Formula & Case & Functional & Remark & S 2p3/2 core ionization energy (relative to the vacuum level of the surface with no adsorbate, calibrated using one experimental peak) [eV] \\
\hline
Si(100)-(2×1) with the dangling bond of every dimer atom saturated by one Cl & S atom (in Cl2S, which has no bond to the surface; bonded to 2 Cl) of reacted SOCl2 (split into Cl2S (with no bond to the surface) and O (on Si)), coverage 0.85 per nm² & r2SCAN ΔSCF on r2SCAN+rVV10 geometries & its lab check passed, but had no case like this; other products may be lower; less sure, as electrons probably drifted into a level that the hole pulls down & 170.26 \\